First-principles data

Q: What does PBEsol give for NaLi5S3 (Imm2, No. 44)?
A: The average nearest-neighbor distance around Na (CN = 4) is 2.632 Å.

Q: What does PBEsol give for ordered Sc0.5Al0.5N (P3m1, No. 156) (-3% biaxial strain in the (0001) plane)?
A: The C13 is 135.4 GPa, the C33 is 263.2 GPa, the C44 is 46.88 GPa, the strain energy E_s is 16.16 meV atom⁻¹, the avg. in-plane stress (+ = tension) is -7.476 GPa and the Voigt-Reuss-Hill Poisson ratio ν_VRH is 0.349.